Simulation summary

LDA predicts that SnCSi₆ (R3m) has a lowest Γ-point phonon frequency excluding acoustic modes (imaginary reported as negative) of 104.2 1/cm.

PBEsol predicts that Cu₂CsBr₃ (Cmcm) has a lowest Γ-point phonon frequency excluding acoustic modes (imaginary reported as negative) of 19.47 1/cm, a one-third of the trace of the high-frequency dielectric tensor of 3.943 and an orientationally averaged refractive index in the long-wavelength limit of 1.986.

r2SCAN gives yttrium orthoaluminate (R32) a lowest Γ-point phonon frequency excluding acoustic modes (imaginary reported as negative) of 124.4 1/cm.

PBE gives a sheet of AlN a lowest Γ-point phonon frequency excluding acoustic modes (imaginary reported as negative) of 417.2 1/cm.